DFT results

Mn$_{2}$Ti$_{3}$Nb(PO$_{4}$)$_{6}$ (R3)
functional: r2SCAN+U
elastic constant C$_{11}$: 225 GPa
elastic constant C$_{12}$: 107 GPa
elastic constant C$_{13}$: 89.9 GPa
elastic constant C$_{33}$: 176 GPa
elastic constant C$_{44}$: 44.6 GPa
elastic constant C$_{14}$: -3.3 GPa

MnGaAlSe$_{4}$ (I$\bar{4}$)
functional: r2SCAN+rVV10
elastic constant C$_{11}$: 57.4 GPa
elastic constant C$_{12}$: 27.2 GPa
elastic constant C$_{13}$: 35.8 GPa
elastic constant C$_{33}$: 62.1 GPa
elastic constant C$_{44}$: 32.7 GPa
elastic constant C$_{66}$: 26.7 GPa

Ca$_{6}$Co$_{3}$ScO$_{12}$ (C2)
functional: r2SCAN+U
elastic constant C$_{44}$: 65.1 GPa
elastic constant C$_{55}$: 107 GPa
elastic constant C$_{66}$: 70.5 GPa
elastic constant C$_{15}$: 38.6 GPa
elastic constant C$_{25}$: -12.7 GPa
elastic constant C$_{35}$: 11.8 GPa

Cs$_{2}$Li$_{2}$TiTe$_{4}$ (C222)
functional: r2SCAN+rVV10
elastic constant C$_{11}$: 32.1 GPa
elastic constant C$_{12}$: 10.8 GPa
elastic constant C$_{13}$: 5.7 GPa
elastic constant C$_{22}$: 24.3 GPa
elastic constant C$_{23}$: 11.4 GPa
elastic constant C$_{33}$: 34.2 GPa

La3NTeSe (P21/m)
functional: r2SCAN+rVV10
elastic constant C$_{11}$: 79.1 GPa
elastic constant C$_{12}$: 51.6 GPa
elastic constant C$_{13}$: 19.8 GPa
elastic constant C$_{22}$: 105 GPa
elastic constant C$_{23}$: 19.9 GPa
elastic constant C$_{33}$: 77.8 GPa

CaP3O9 (C2221)
functional: r2SCAN meta-GGA
elastic constant C$_{44}$: 12.7 GPa
elastic constant C$_{55}$: 24.5 GPa
elastic constant C$_{66}$: 22.9 GPa

YZr$_{2}$ (Cmcm)
functional: r2SCAN meta-GGA
elastic constant C$_{11}$: 75.0 GPa
elastic constant C$_{12}$: 63.3 GPa
elastic constant C$_{13}$: 36.5 GPa
elastic constant C$_{22}$: 109 GPa
elastic constant C$_{23}$: 53.2 GPa
elastic constant C$_{33}$: 133 GPa

RbYS2 (R-3m)
functional: r2SCAN+rVV10
elastic constant C$_{11}$: 94.5 GPa
elastic constant C$_{12}$: 25.9 GPa
elastic constant C$_{13}$: 27.8 GPa
elastic constant C$_{33}$: 86.3 GPa
elastic constant C$_{44}$: 30.4 GPa
elastic constant C$_{14}$: 11.3 GPa

Ba$_{5}$GaAl$_{5}$ (P$\bar{6}$m2)
functional: r2SCAN meta-GGA
elastic constant C$_{11}$: 54.1 GPa
elastic constant C$_{12}$: 14.2 GPa
elastic constant C$_{13}$: 16.1 GPa
elastic constant C$_{33}$: 55.1 GPa
elastic constant C$_{44}$: 13.9 GPa

ThOs4As12 (Im-3)
functional: r2SCAN meta-GGA
elastic constant C$_{11}$: 310 GPa
elastic constant C$_{12}$: 67.9 GPa
elastic constant C$_{44}$: 94.7 GPa

Sr3B6O11(OH)2 (P-1)
functional: r2SCAN meta-GGA
elastic constant C$_{45}$: 2.4 GPa
elastic constant C$_{46}$: 4.4 GPa
elastic constant C$_{56}$: -7.2 GPa

AgSeO4 (C2/c)
functional: r2SCAN meta-GGA
elastic constant C$_{11}$: 58.6 GPa
elastic constant C$_{12}$: 11.3 GPa
elastic constant C$_{13}$: 17.8 GPa
elastic constant C$_{22}$: 18.6 GPa
elastic constant C$_{23}$: 18.1 GPa
elastic constant C$_{33}$: 50.0 GPa

LaHfCo$_{6}$B$_{4}$ (Pmmm)
functional: r2SCAN meta-GGA
elastic constant C$_{44}$: 149 GPa
elastic constant C$_{55}$: 142 GPa
elastic constant C$_{66}$: 143 GPa

Ag$_{4}$TeSe$_{2}$ (P1)
functional: r2SCAN meta-GGA
elastic constant C$_{44}$: 8.8 GPa
elastic constant C$_{55}$: 15.3 GPa
elastic constant C$_{66}$: 9.9 GPa
elastic constant C$_{14}$: 0.4 GPa
elastic constant C$_{15}$: 0.4 GPa
elastic constant C$_{16}$: 2.0 GPa

β-NaAlO$_{2}$
functional: r2SCAN meta-GGA
elastic constant C$_{11}$: 143 GPa
elastic constant C$_{12}$: 84.4 GPa
elastic constant C$_{13}$: 32.6 GPa
elastic constant C$_{22}$: 151 GPa
elastic constant C$_{23}$: 66.7 GPa
elastic constant C$_{33}$: 145 GPa

CuIrS$_{4}$ (P2$_{1}$/c)
functional: r2SCAN meta-GGA
elastic constant C$_{44}$: 66.9 GPa
elastic constant C$_{55}$: 54.2 GPa
elastic constant C$_{66}$: 52.0 GPa
elastic constant C$_{15}$: 15.1 GPa
elastic constant C$_{25}$: 0.0 GPa
elastic constant C$_{35}$: -6.1 GPa